Computed values

[r2SCAN+rVV10] Ca5YWO7F5 (P1): net magnetic moment μ = 0.00 μ_B/atom
[r2SCAN+D4] CuScI4 (C2/m, #12): theoretical minimum direct energy gap = 1.20 eV
[DFT (r2SCAN)] LuTa4Re3Os2 (R-3m): crystal density = 18.53 g/cm3, energy above the convex hull of competing phases = 42 meV/atom, atomization energy per atom = 7.95 eV per atom, N(E_F) = 0.19 per eV per atom
[the study of adsorption in HSE06 (starting from r2SCAN's structures)] (0001)-oriented Cu6Ge surface (R-3, #148): HSE06 adsorption energy of H = -0.47 eV, HSE06 adsorption energy of S = -1.04 eV, HSE06 adsorption energy difference ΔE_H* − ΔE_S* = 0.58 eV
[r2SCAN+rVV10] CdF2·2H2O (C2221, #20): modulus of rigidity = 18 GPa, E-modulus = 49 GPa
[DD-r2SCANH with spin-orbit coupling] Zn3BN3 (P63/m, #176): E_g^dir − E_g (DD-r2SCANH) = 0.65 eV
[DFT (r2SCAN)] Ni3Ge2Si (P21/c): E_form = -0.32 eV per atom
[r2SCAN+rVV10] WZnAl2 (I4/mmm, #139): E_form = -0.15 eV per atom
[DFT (PBEsol)] TcSb2 (Pnnm): volume = 21.8 Å^3/atom
[DFT (r2SCAN)] CaPdO3 (Pnma, #62): E_form = -1.66 eV per atom
[hybrid DFT (HSE06)] Rb3GdHf2O4N2 (C2/m, #12): theoretical E_g = 3.13 eV
[r2SCAN+rVV10] CsSc13Ti6S32 (P2/m, #10): modulus of rigidity = 15 GPa, E-modulus = 37 GPa